trigonal BaThV2O8 in P-3m1 was studied in r2SCAN meta-GGA, where its distance to the next valence band equals 0.02 eV.

Within r2SCAN meta-GGA, monoclinic CaSe2O5 in C2/c is found to have a distance to the next valence band of 0.11 eV.

Within r2SCAN+rVV10, trigonal PdThTe2 in P3m1 is found to have a distance to the next valence band of 0.52 eV.

trigonal AcScUO6 in P-31c was studied in r2SCAN meta-GGA, where its distance to the next valence band equals 0.19 eV.

CsBiBe2Cl8 in R-3 was studied in r2SCAN+rVV10, where its distance to the next valence band equals 0.00 eV.

Within r2SCAN meta-GGA, rhombohedral RbIF6 in R-3 is found to have a distance to the next valence band of 2.35 eV.

Within r2SCAN+rVV10, monoclinic Ba3BiSb in P2_1/c is found to have a distance to the next valence band of 0.00 eV.

Within r2SCAN+rVV10, monoclinic Cs6HBr2Cl3 in C2/m is found to have a distance to the next valence band of 1.87 eV.

Within r2SCAN+rVV10, monoclinic C6H7NO2S in Pc is found to have a distance to the next valence band of 0.00 eV.

Within r2SCAN+U, Ti3O5(SO3) in P1 is found to have a distance to the next valence band of 0.68 eV.

Within r2SCAN meta-GGA, rhombohedral PrZr3F15 in R3m is found to have a distance to the next valence band of 0.03 eV.

Ba2MgAs2 in P21/c was studied in r2SCAN+rVV10, where its distance to the next valence band equals 0.00 eV.

Within r2SCAN+rVV10, C32H34B2N4O4 in P-1 is found to have a distance to the next valence band of 0.06 eV.

monoclinic CaSeO3 in P2_1/m was studied in r2SCAN meta-GGA, where its distance to the next valence band equals 0.00 eV.

Within r2SCAN+rVV10, monoclinic LiInTeS in Cc is found to have a distance to the next valence band of 0.28 eV.

tetragonal Ca2TiGeO6 in P4/mmm was studied in r2SCAN meta-GGA, where its distance to the next valence band equals 0.00 eV.

Within r2SCAN meta-GGA, cubic IrAsSe in P2_13 is found to have a distance to the next valence band of 0.00 eV.

Sr3B2N4 in Pm-3m was studied in r2SCAN meta-GGA, where its distance to the next valence band equals 0.00 eV.

Within r2SCAN+rVV10, C12H10Br4Hg2N4 in P-1 is found to have a distance to the next valence band of 0.02 eV.

monoclinic K2TlAs in P2_1/m was studied in r2SCAN+rVV10, where its distance to the next valence band equals 0.11 eV.

orthorhombic Al10Si2O19 in Cmc2_1 was studied in r2SCAN meta-GGA, where its distance to the next valence band equals 0.09 eV.

trigonal Sc3SBr4Cl3 in P3m1 was studied in r2SCAN+rVV10, where its distance to the next valence band equals 0.00 eV.

monoclinic P2S7 in P2_1/c was studied in r2SCAN+rVV10, where its distance to the next valence band equals 0.00 eV.

FrSeO2F in P21/m was studied in r2SCAN meta-GGA, where its distance to the next valence band equals 0.02 eV.

Within r2SCAN+rVV10, rhombohedral PbUSn2S6 in R3 is found to have a distance to the next valence band of 0.12 eV.

BaIn2P2 in R-3m was studied in r2SCAN+rVV10, where its distance to the next valence band equals 1.19 eV.

orthorhombic BaNb2O6 in Pmma was studied in r2SCAN meta-GGA, where its distance to the next valence band equals 0.00 eV.

monoclinic Al16Si2B6O37 in C2/m was studied in r2SCAN meta-GGA, where its distance to the next valence band equals 0.26 eV.

Within r2SCAN meta-GGA, rhombohedral Cs2CeTe3O12 in R-3m is found to have a distance to the next valence band of 0.00 eV.

rhombohedral NaAc2TaS6 in R-3 was studied in r2SCAN+rVV10, where its distance to the next valence band equals 0.50 eV.

monoclinic C36H38N4O2 in C2 was studied in r2SCAN+rVV10, where its distance to the next valence band equals 0.09 eV.

orthorhombic Rb2HfTeS2 in Cmcm was studied in r2SCAN+rVV10, where its distance to the next valence band equals 0.22 eV.